Computed values

At the r2SCAN level, Cs4F12Ni3Pb [R-3m, no. 166] shows a net spin moment of 0.30 μ_B/atom.